Computed values

Ca2Au3Zn in Cm by r2SCAN meta-GGA => states at Fermi level with spin-orbit coupling 0.44 per eV per atom
LaIr2Sb2 in P4/nmm by r2SCAN meta-GGA => states at Fermi level with spin-orbit coupling 0.59 per eV per atom
AgAuSn3 in C2/c by r2SCAN meta-GGA => states at Fermi level with spin-orbit coupling 0.33 per eV per atom
Tl5USe4 in C2/m by r2SCAN+rVV10 => states at Fermi level with spin-orbit coupling 0.37 per eV per atom
In4SbSe3 in I4/mmm by r2SCAN+rVV10 => states at Fermi level with spin-orbit coupling 0.34 per eV per atom
BaPdGaSn in R3m by r2SCAN meta-GGA => states at Fermi level with spin-orbit coupling 0.53 per eV per atom
MgAu5Zn2 in Fmm2 by r2SCAN meta-GGA => states at Fermi level with spin-orbit coupling 0.29 per eV per atom
ScMg2Sb in P4/mmm by r2SCAN meta-GGA => states at Fermi level with spin-orbit coupling 0.52 per eV per atom
Hf5Sn3Ge in P6_3/mcm by r2SCAN meta-GGA => states at Fermi level with spin-orbit coupling 0.42 per eV per atom
TaBe2 in Fd-3m by r2SCAN meta-GGA => states at Fermi level with spin-orbit coupling 0.44 per eV per atom, cohesive energy with spin-orbit coupling 5.26 eV/atom
PtCd4 in Im-3m by r2SCAN meta-GGA => states at Fermi level with spin-orbit coupling 0.21 per eV per atom
Y3SnB in Pm-3m by r2SCAN meta-GGA => states at Fermi level with spin-orbit coupling 0.26 per eV per atom
PtAgAu4 in Cmc2_1 by r2SCAN meta-GGA => states at Fermi level with spin-orbit coupling 0.36 per eV per atom
Zr2Ni3Sn2 in R3m by r2SCAN meta-GGA => states at Fermi level with spin-orbit coupling 0.42 per eV per atom
ZrFe4Ir in F-43m by r2SCAN meta-GGA => states at Fermi level with spin-orbit coupling 0.74 per eV per atom, cohesive energy with spin-orbit coupling 5.30 eV/atom
Ca5Pt2Ag2 in Cmce by r2SCAN meta-GGA => states at Fermi level with spin-orbit coupling 0.51 per eV per atom
PdPtZn2 in P4/mmm by r2SCAN meta-GGA => states at Fermi level with spin-orbit coupling 0.21 per eV per atom
La6BiP2Se3 in C2/m by r2SCAN+rVV10 => states at Fermi level with spin-orbit coupling 0.39 per eV per atom
UAl3 in Pm-3m by r2SCAN meta-GGA => states at Fermi level with spin-orbit coupling 0.58 per eV per atom
MnFePt14 in Amm2 by r2SCAN meta-GGA => states at Fermi level with spin-orbit coupling 1.18 per eV per atom, cohesive energy with spin-orbit coupling 5.13 eV/atom
Tl3CaCu2F9 in P-3m1 by r2SCAN meta-GGA => states at Fermi level with spin-orbit coupling 0.10 per eV per atom
Cu2V3Sb(PO4)6 in P1 by r2SCAN+U => states at Fermi level with spin-orbit coupling 0.28 per eV per atom
Pu3Ga in Pm-3m by r2SCAN meta-GGA => states at Fermi level with spin-orbit coupling 0.95 per eV per atom
Y6RhSb2 in P-62m by r2SCAN+rVV10 => states at Fermi level with spin-orbit coupling 0.49 per eV per atom